{"compound": "gas-phase dissociation BCl(OiPr)⁺ → BCl⁺ + OiPr", "method": "ωB97M-V//ωB97X-D3(BJ)", "remark": "not checked against measurements", "ΔE_diss(0 K) [eV]": 7.91}
{"compound": "TeOF4⁻(g) → TeF4(g) + O⁻(g)", "method": "ωB97M-V//ωB97X-D3(BJ)", "remark": "not checked against measurements; unsure, as CCSD(T) disagrees", "ΔE_diss(0 K) [eV]": 3.97}
{"compound": "BCl2(NSi2H6)⁻(g) → BCl(NSi2H6)(g) + Cl⁻(g)", "method": "ωB97M-V//ωB97X-D3(BJ)", "remark": "not checked against measurements; the ion is at best metastable", "ΔE_diss(0 K) [eV]": 1.57}
{"compound": "gas-phase dissociation TiPhCl3⁻ → TiPhCl2 + Cl⁻", "method": "ωB97M-V//ωB97X-D3(BJ)", "remark": "not checked against measurements", "ΔE_diss(0 K) [eV]": 3.05}
{"compound": "decomposition of gaseous CHCl2Br⁻ (loosely associated fragments) into neutral CHCl2 and the Br⁻ anion", "method": "ωB97M-V//ωB97X-D3(BJ)", "remark": "not checked against measurements", "ΔE_diss(0 K) [eV]": 0.48}
{"compound": "gas-phase dissociation AsH2(OEt)⁺ → AsH(OEt)⁺ + H", "method": "ωB97M-V//ωB97X-D3(BJ)", "remark": "not checked against measurements", "ΔE_diss(0 K) [eV]": 1.67}
{"compound": "the gas-phase dissociation CuF(dmap)⁺ → Cu(dmap)⁺ + F", "system": "dmap: 1-dimethylamino-2-propoxo", "method": "ωB97M-V//ωB97X-D3(BJ)", "remark": "not checked against measurements; a ground state's spin is unsure; the ion is at best metastable", "ΔE_diss(0 K) [eV]": 2.92}
{"compound": "gas-phase dissociation AlMe2(vinyl)⁻ → AlMe2⁻ + C2H3", "method": "ωB97M-V//ωB97X-D3(BJ)", "remark": "not checked against measurements; the ion is at best metastable", "ΔE_diss(0 K) [eV]": 3.00}
{"compound": "gas-phase dissociation ZnCl(OCH2CF3)⁺ → ZnCl + OCH2CF3⁺ (rearranged)", "method": "ωB97M-V//ωB97X-D3(BJ)", "remark": "not checked against measurements", "ΔE_diss(0 K) [eV]": 1.26}
{"compound": "the gas-phase dissociation GaClBr2⁻ → GaBr2⁻ + Cl", "method": "ωB97M-V//ωB97X-D3(BJ)", "remark": "not checked against measurements", "ΔE_diss(0 K) [eV]": 2.87}
{"compound": "gas-phase dissociation GaMe2(hfac)⁺ → GaMe2 + hfac⁺ (rearranged)", "system": "hfac: hexafluoroacetylacetonato", "method": "ωB97M-V//ωB97X-D3(BJ)", "remark": "not checked against measurements", "ΔE_diss(0 K) [eV]": 5.83}
{"compound": "the gas-phase dissociation MoCl(NH2)⁻ → Mo(NH2) + Cl⁻", "method": "ωB97M-V//ωB97X-D3(BJ)", "remark": "not checked against measurements; a ground state's spin is unsure; a structure keeps a stray imaginary mode", "ΔE_diss(0 K) [eV]": 1.99}